Simulation summary

gaseous GeHMe2Cl, name: chlorodimethylgermane | ωB97M-V//ωB97X-D3(BJ) | Cl 3p AO contribution to the ionized MO (vertical ionization): 48 % | C 2p AO contribution to the ionized MO (vertical ionization): 38 % | Ge 4p AO contribution to the ionized MO (vertical ionization): 6 % | hole-orbital RMS radius (vertical ionisation): 2.0 Å
gaseous InCl3(AsH3), name: (arsine)trichloroindium | ωB97M-V//ωB97X-D3(BJ) | Cl 3p AO contribution to the ionized MO (vertical ionization): 62 % | As 4p AO contribution to the ionized MO (vertical ionization): 26 % | As 4s AO contribution to the ionized MO (vertical ionization): 6 % | H 1s AO contribution to the ionized MO (vertical ionization): 4 % | hole-orbital RMS radius (vertical ionisation): 2.6 Å
gaseous SiFCl3, name: trichlorofluorosilane | ωB97M-V//ωB97X-D3(BJ) | Cl 3p AO contribution to the ionized MO (vertical ionization): 100 % | hole-orbital RMS radius (vertical ionisation): 2.2 Å
gaseous ScCl3(CO), name: carbonyltrichloroscandium | ωB97M-V//ωB97X-D3(BJ) | Cl 3p AO contribution to the ionized MO (vertical ionization): 100 % | hole-orbital RMS radius (vertical ionisation): 2.5 Å
gaseous NiHCl, name: chlorohydridonickel | ωB97M-V//ωB97X-D3(BJ) | Cl 3p AO contribution to the ionized MO (vertical ionization): 83 % | Ni 3d AO contribution to the ionized MO (vertical ionization): 16 % | hole-orbital RMS radius (vertical ionisation): 1.4 Å
gaseous PCl2(OSiMe3), name: dichloro(trimethylsiloxy)phosphine | ωB97M-V//ωB97X-D3(BJ) | Cl 3p AO contribution to the ionized MO (vertical ionization): 40 % | P 3p AO contribution to the ionized MO (vertical ionization): 28 % | P 3s AO contribution to the ionized MO (vertical ionization): 19 % | O 2p AO contribution to the ionized MO (vertical ionization): 8 % | hole-orbital RMS radius (vertical ionisation): 1.9 Å
gaseous SnCl2(NCMe), name: (acetonitrile)dichlorotin | ωB97M-V//ωB97X-D3(BJ) | Cl 3p AO contribution to the ionized MO (vertical ionization): 45 % | Sn 5s AO contribution to the ionized MO (vertical ionization): 31 % | Sn 5p AO contribution to the ionized MO (vertical ionization): 19 % | hole-orbital RMS radius (vertical ionisation): 2.1 Å
gaseous PtCl2(CO), name: carbonyldichloroplatinum | ωB97M-V//ωB97X-D3(BJ) | Cl 3p AO contribution to the ionized MO (vertical ionization): 60 % | Pt 5d AO contribution to the ionized MO (vertical ionization): 39 % | hole-orbital RMS radius (vertical ionisation): 2.0 Å
gaseous GaHFCl, name: chlorofluorohydridogallium | ωB97M-V//ωB97X-D3(BJ) | Cl 3p AO contribution to the ionized MO (vertical ionization): 84 % | H 1s AO contribution to the ionized MO (vertical ionization): 9 % | hole-orbital RMS radius (vertical ionisation): 1.6 Å
gaseous NbCl5, name: niobium pentachloride | ωB97M-V//ωB97X-D3(BJ) | Cl 3p AO contribution to the ionized MO (vertical ionization): 99 % | hole-orbital RMS radius (vertical ionisation): 2.1 Å
gaseous TiFCl3, name: trichlorofluorotitanium | ωB97M-V//ωB97X-D3(BJ) | Cl 3p AO contribution to the ionized MO (vertical ionization): 100 % | hole-orbital RMS radius (vertical ionisation): 2.3 Å
gaseous ClF, name: chlorine monofluoride | ωB97M-V//ωB97X-D3(BJ) | Cl 3p AO contribution to the ionized MO (vertical ionization): 79 % | F 2p AO contribution to the ionized MO (vertical ionization): 20 % | hole-orbital RMS radius (vertical ionisation): 1.2 Å
gaseous AgCl(PMe3), name: chloro(trimethylphosphine)silver | ωB97M-V//ωB97X-D3(BJ) | Cl 3p AO contribution to the ionized MO (vertical ionization): 90 % | Ag 4d AO contribution to the ionized MO (vertical ionization): 8 % | hole-orbital RMS radius (vertical ionisation): 1.4 Å
gaseous TiF2Cl2, name: dichlorodifluorotitanium | ωB97M-V//ωB97X-D3(BJ) | Cl 3p AO contribution to the ionized MO (vertical ionization): 97 % | hole-orbital RMS radius (vertical ionisation): 2.1 Å